Calculated properties

Ca2N3Sb in No. 15; HSEsol+SOC; max. Γ phonon freq. (computed cell): 692.5 cm⁻¹
FeTaO4 in F222; r²SCAN+rVV10; V/N: 12 A^3/atom
MgNiGa in I4mm; HISS; K0: 85 GPa
rhenium triboride in No. 166; HSE06 hybrid DFT; calculated band-gap energy: 0.0 eV